crystal & space group & system & theory & remark & result \\
\hline
alpha-Al2O3 & R-3c & Ge on Al's site next to interstitial H, charge -2, C3 symmetry, local vibrational mode: the 2nd highest of 2, a bend or wag of H across its bonds to Ge and Al, 2-fold degenerate & r2SCAN meta-GGA & - & harmonic frequency ω 1220 1/cm; harmonic mode frequency computed with fewer finite displacements for comparison across exchange-correlation functionals 1222 1/cm; harmonic wavenumber with deuterium substituted for the hydrogen atom of the defect 899 1/cm \\
cluster of 6 Mg atoms on a WSe$_2$ monolayer & - & - & r2SCAN+rVV10 & this method missed its lab check; reactions weren't searched for, so a lower one may exist & energy of a surface-bond-breaking form relative to the ground-state intact form -0.99 eV \\
gas-phase reaction MoOF4 + B(OH)(OSiH3)2 → MoO(OB(OSiH3)2)F3 + HF & - & second reactant: a molecular model of boron's hydroxyl; surface modeled: silica & transition-state theory with Eckart tunneling on r2SCAN-D4//ωB97X-D3(BJ) & not checked against measurements & decadic logarithm of the reaction rate constant in cm³ per molecule per second at 100 °C in the high-pressure limit -18.1; decadic logarithm of the reaction rate constant in cm³ per molecule per second at 200 °C in the high-pressure limit -17.5; decadic logarithm of the reaction rate constant in cm³ per molecule per second at 300 °C in the high-pressure limit -17.0; decadic logarithm of the reaction rate constant in cm³ per molecule per second at 400 °C in the high-pressure limit -16.7 \\
gas-phase reaction SiCp(NMe2)3 → Si(NMe2)3 + Cp & - & - & a collision-limit estimate on r2SCAN-D4//PBE0-D3(BJ) & not checked against measurements & log10 of the upper limit to the high-pressure-limit rate constant (s⁻¹) at 200 °C -10.2; log10 of the upper limit to the high-pressure-limit rate constant (s⁻¹) at 300 °C -4.8; log10 of the upper limit to the high-pressure-limit rate constant (s⁻¹) at 400 °C -0.9 \\
gaseous GeCl4(py) & - & name: tetrachloro(pyridine)germanium & binary-encounter-Bethe (BEB) theory on Hartree-Fock orbitals with an ωB97M-V threshold & not checked against measurements & maximum total EI cross section 26.0 Å²; electron kinetic energy at the ionisation cross-section peak (E$_{peak}$) 74 eV \\
product complex of the gas-phase reaction Ti(N(CH3)2)4 + C6H5OH → Ti(OC6H5)(N(CH3)2)3 + HN(CH3)2 & - & singlet; second reactant: a molecular model of a phenolic hydroxyl; surface modeled: an oxidised carbon mask, or a resist & ωB97X-D3(BJ) & - & d(H–N) for the bond formed by the reaction 1.01 angstrom; Mayer bond order (MBO) of the H–N bond created during the reaction 0.94 \\
fluorinated monoclinic HfO$_2$($\bar{1}$11) at a coverage of 18.3 F nm⁻² & - & one impact of a neutral 15 eV Ar atom, incident along the normal, aimed at a point 0.1 Å from the highest atom, which is F, on a line that passes 0.08 Å from F 1.8 Å above the top and 0.69 Å from Hf at the top, slab at 0 K, depths below the host's highest atom, negative above it & r2SCAN molecular dynamics & one trajectory, not a mean & projectile depth after 1.3 fs -5.02 angstrom; projectile depth after 8.9 fs -4.37 angstrom; projectile depth after 16.7 fs -3.72 angstrom; projectile depth after 26.3 fs -3.11 angstrom; projectile depth after 28.7 fs -3.02 angstrom; projectile depth after 69.6 fs -3.30 angstrom \\
an isolated pair of neutral H and Ar atoms & - & lowest electronic state found, relative to the separate atoms & scalar-relativistic ωB97M-V & not checked against measurements & interatomic potential at 0.05 Å 3727.2 eV; interatomic potential at 0.07 Å 2391.1 eV; interatomic potential at 0.1 Å 1433.5 eV; interatomic potential at 0.125 Å 1014.1 eV; interatomic potential at 0.15 Å 753.6 eV; interatomic potential at 0.2 Å 463.2 eV \\
gas-phase dissociative electron attachment e⁻ + ZnMe(iPr) → ZnMe⁻ + iPr & - & - & CCSD(T)//ωB97X-D3(BJ) & not checked against measurements & reaction threshold energy from thermochemistry at 0 K 1.99 eV \\
wurtzite GaN co-doped with Ca (12.5% of cation sites) and Si (12.5% of cation sites) & - & stress-free, one quasi-random Ga36Ca6Si6N48 cell, single domain & DFT-LDA & not checked against measurements & elastic constant C$_{11}$ 300 GPa; elastic constant C$_{12}$ 132 GPa; elastic constant C$_{13}$ 107 GPa; elastic constant C$_{33}$ 323 GPa; elastic constant C$_{44}$ 79 GPa \\
antipolar Pbca phase of ZrO$_2$ & - & clamped to the polar phase's (111) plane at -1% biaxial strain, in its own lowest orientation & HSE06 on r2SCAN+rVV10 geometries & not checked against measurements & energy difference from the polar Pca2_1 film, E − E$_{film}$(Pca2_1) -10.8 meV per formula unit \\
amorphous SiO2 with 4.1 OH per nm² & - & reaction Mo(cht)(CO)3 → Mo(cht)(CO)2* + CO (Mo(cht)(CO)3 = tricarbonyl(cycloheptatriene)molybdenum) at a full inhibitor layer of trimethoxy(propyl)silane (bound by Si(nPr)(OMe)3 + H* → SiC5H13O2* + CH4O; 2.8 per nm²), less one molecule per cell,, 1.45 nm² cell, gas at 10 Pa & transition-state theory on HSE06-D3(BJ)//r2SCAN+rVV10 & not checked against measurements; from a constrained structure, not a true saddle; one patch of a glass that a learned potential made; the slab has a lower form; with estimated vibrations & common logarithm of the net per-site reaction rate in s⁻¹ at 150 °C, competition from other reactions ignored -8.8; common logarithm of the net per-site reaction rate in s⁻¹ at 250 °C, competition from other reactions ignored -7.4; common logarithm of the net per-site reaction rate in s⁻¹ at 350 °C, competition from other reactions ignored -6.4 \\
O-site F dopant in amorphous InGaZnO (In/Ga/Zn = 3/2/1) & - & at an O site originally bonded to Ga at 1.87 Å, Zn at 2.04 Å, Zn at 2.09 Å, In at 2.10 Å & HSE06 (relaxed in HSE06) & a learned potential made the glass; not checked against measurements; one site in one model & ΔE for filling V_O with ½F$_2$ (q = 0 → +1, E$_F$ = E$_{CBM}$, negative if favorable) -4.39 eV; ΔE for filling V_O with ½F$_2$ (q = +2 → +1, E$_F$ = E$_{CBM}$, negative if favorable) -4.41 eV \\
gaseous Ni(dmamp)⁻ & - & triplet, anion of: (1-dimethylamino-2-methyl-2-propoxo)nickel & ωB97M-V//ωB97X-D3(BJ) & the singlet is spin-contaminated, so the true gap is probably about twice this; a ground state's spin is unsure & electronic energy difference (singlet minus triplet) 0.14 eV \\
t-Hf$_{0.5}$Zr$_{0.5}$O$_2$:Er (P42/nmc) with 6.25% Er on the cation sublattice and 1.56% charge-compensating V_O on the O sublattice & - & clamped to the polar phase's (001) plane at -2% biaxial strain, in its own lowest orientation, one quasi-random Hf15Zr15Er2O63 cell & DFT-LDA & the same calculation in r2SCAN+rVV10 missed its lab check & orientationally averaged static dielectric constant, clamped cell 33.7; clamped static out-of-plane κ for a fourfold axis lying in the film plane 39.6; lowest eigenvalue of the clamped static dielectric tensor 22.4; intermediate principal component of the static permittivity tensor (clamped) 37.9; greatest principal value of the static relative permittivity tensor at zero strain change 40.9 \\
amorphous Si$_3$N$_4$ surface with 4.3 NH$_2$ nm⁻² and 4.3 NH nm⁻² & - & reaction N-H* + APTES → N-Si(OEt)2(C3H8N)* + EtOH (APTES = (3-aminopropyl)triethoxysilane), 1.16 nm² cell, gas at 10 Pa & transition-state theory on r2SCAN+rVV10 & this method missed its lab check on sticking probabilities; a higher saddle may lie on the way; crowded by its periodic images; its edge-sharing tetrahedra may be unusually reactive; one patch of a glass that a learned potential made; the slab has a lower form; with estimated vibrations & log10 of the pre-exponential factor for the reaction from the adsorbed state in s⁻¹ at 250 °C 12.2; base-10 logarithm of the unimolecular rate constant from the adsorbed state in s⁻¹ at 250 °C -1.0 \\
Ce-doped antipolar orthorhombic Pbca Hf$_{0.5}$Zr$_{0.5}$O$_2$ with 6.25% of the cation sites occupied by Ce & - & clamped to the polar phase's (001) plane at +1% biaxial strain, in its own lowest orientation, one quasi-random Hf15Zr15Ce2O64 cell & HSE06 on r2SCAN+rVV10 geometries & not checked against measurements & energy difference from the polar Pca2_1 film, E − E$_{film}$(Pca2_1) -6.0 meV per formula unit \\
bixbyite scandium oxide & - & carbon replacing oxygen (C$_{\mathrm{O}}$) & r2SCAN with HSE06 band edges & - & ZPL energy for hole capture by the +1 charge state 2.87 eV; lattice reorganization energy λ (h⁺ capture, initial q = +1) 0.99 eV; average phonon energy for hole capture in charge state +1 79 meV; lower limit of the Huang-Rhys parameter for hole capture at q = +1 12.5; classical barrier height E$_b$ for nonradiative h⁺ capture at q = +1 0.89 eV; full width at half maximum of the emission band at room temperature for hole capture at charge +1 0.69 eV \\
C6* (chain) → CCCCC* + C* on Al-terminated Al$_3$Ti(110) & - & chain-C6: a chain of bare carbon atoms & r2SCAN+rVV10//rev-vdW-DF2 & not checked against measurements & reaction energy E$_{rxn}$, non-interacting separate adsorbates 0.46 eV \\
the reaction CH2C(OH)CHCO* → CH2C(O)CHCO* + H* on Ni(111) & - & - & harmonic transition-state theory on r2SCAN+rVV10//rev-vdW-DF2 & the same calculation in rev-vdW-DF2 missed its lab check on barriers & log10(k$_f$/s⁻¹) at 200 °C 7.7; log10(k$_f$/s⁻¹) at 300 °C 8.6; log10(k$_f$/s⁻¹) at 400 °C 9.2; log10 of the reverse rate coefficient in s⁻¹ per surface site at 300 °C, for unit coverages of the reacting species 2.8; log10 of the reactive sticking coefficient at 300 °C 0.0 \\
the gas-phase protolysis MoH2Cp2 + N2H4 → MoH2(NH2NH)Cp + CpH & - & - & PBE0-D3(BJ)//ωB97X-D3(BJ) & the same calculation in ωB97M-V missed its lab check on transition metals' reaction enthalpies & enthalpy change from reactants to products at 298 K 147.5 kJ/mol \\
H interstitial in amorphous In-Ga-Zn-O (In:Ga:Zn = 1:2:1) & - & 171-atom sample no. 1 & HSE06 + transition-state theory with r2SCAN prefactors & a learned potential made the glass; the activation energy is too high, to judge by measurements & log₁₀(D / cm² s⁻¹) in charge state +1 at 100 °C -19.2; log₁₀(D / cm² s⁻¹) in charge state +1 at 200 °C -15.3; log₁₀(D / cm² s⁻¹) in charge state +1 at 300 °C -12.8; log₁₀(D / cm² s⁻¹) in charge state +1 at 400 °C -11.1 \\
gas-phase EI fragmentation pathway HfCl$_3$(NSi$_2$H$_6$) + e⁻ → [HfCl$_3$]⁺ + NSi$_2$H$_6$ + 2e⁻ & - & - & PBE0-D3(BJ)//ωB97X-D3(BJ) & not checked against measurements & reaction threshold energy from thermochemistry at 0 K 12.66 eV \\
Si dangling bond (backed by two Ge and one Si) with P in place of the Si near the interface of HfO2/SiO2 on Si0.75Ge0.25(001) strained to Si & - & 0.6 Å into the Si0.75Ge0.25 from interface 4, the lower (001) face of Si0.75Ge0.25 against SiO2 & HSE06 hybrid DFT & one site in one model; not checked against measurements & passivation reaction energy (negative if exothermic) exchanging atoms with black P and Si (Fermi level at mid-gap of Si0.75Ge0.25) -1.48 eV \\